DFT results

| Formula | Symmetry | Case | lab value | Functional | Result |
|---|---|---|---|---|---|
| AlGaPSb | #119 | - | - | optB88-vdW | conduction-band effective mass 0.08 m_e |
| Ni5CoO6 | #164 | (0001) biaxial strain, ε = -1.2% | - | DFT-PBEsol | V/N 8.7 Å3/atom |
| NbTi4N5 | R-3m | - | - | PET-OMAD-S (machine-learned potential) | elastic tensor component C44 196.6 GPa; isotropic Poisson ratio (VRH) 0.265; longitudinal acoustic velocity (polycrystalline average) 8.881 km s⁻¹; shear sound speed (polycrystalline) 5.021 km s⁻¹; Debye temperature (elastic) 784.2 K |
| GaIn7As8 | #6 | - | - | DFT (LDA) | length of lattice vector a 7.332 angstrom; length of lattice vector b 4.230 angstrom; lattice parameter c 14.04 angstrom; theoretical density 5.704 g/cm^3; nearest-neighbor distance averaged over all atoms 2.566 angstrom; conventional unit cell angle β 100.0 ° |
| NiAs-type MoN | P63/mmc | - | MoN (δ, hexagonal): bulk modulus = 345 GPa | DFT-PBE | bulk elastic modulus 339 GPa |
| SiP | - | two-dimensional (2D) nanosheet | - | DFT-PBE | computed minimum vertical band gap 1.874 eV |
| TiSiC2 | #186 | - | - | PET-MAD-S 1.6 (machine-learned potential) | formation energy per atom -0.23 eV/atom |
| W2InCuO8 | #15 | (100) plane strained biaxially by +2.4%, remaining dimensions unchanged | - | DFT-PBEsol | nearest-neighbor distance averaged over all atoms 1.912 angstrom; shortest In–X distance (X in the first shell) 2.158 angstrom; longest In–neighbour distance in the first coordination sphere 2.264 angstrom |
| AlIn2As2Sb | #156 | (0001) biaxial strain, ε = -2.4% | - | DFT-PBEsol | length of lattice vector a 4.206 angstrom; lattice parameter c 10.75 angstrom; theoretical density 5.327 g/cm^3; nearest-neighbor distance averaged over all atoms 2.564 angstrom; shortest Sb–X distance (X in the first shell) 2.715 angstrom; longest Sb–neighbour distance in the first coordination sphere 2.795 angstrom |
| cubic Laves phase Zn2Hf | - | - | - | DFT-PBEsol | bulk elastic modulus 126 GPa |
| Mo4NbEr | #216 | ε_[110] = -2%, uniaxial | - | DFT-PBEsol | theoretical density 10.12 g/cm^3; nearest-neighbor distance averaged over all atoms 2.777 angstrom; shortest Nb–X distance (X in the first shell) 3.069 angstrom; longest Nb–neighbour distance in the first coordination sphere 3.274 angstrom; avg. transverse strain εT 0.838 % |
| SnNi2Ru | #225 | - | - | WC | density of electronic states g(E) within roughly 0.2 eV on either side of the Fermi level 1.326 states/eV per atom; mean Fermi speed 1.534 10⁵ m/s |